Calculated properties

amorphous SiO2 surface with an OH density of 4.1 nm⁻², MoO2Cl2 adsorbed on a full inhibitor layer of ethanol (bound by EtOH + OH* → C2H5O* + H2O; 3.4 per nm²), at a gas pressure of 10 Pa, in a 1.45 nm² simulation cell by transition-state theory on ωB97M-V//r2SCAN+rVV10 (remark: not checked against measurements; one patch of a glass that a learned potential made; the slab has a lower form; with estimated vibrations) → log₁₀ of the equilibrium fractional surface coverage of the undissociated molecule at 400 °C, reactions excluded -8.7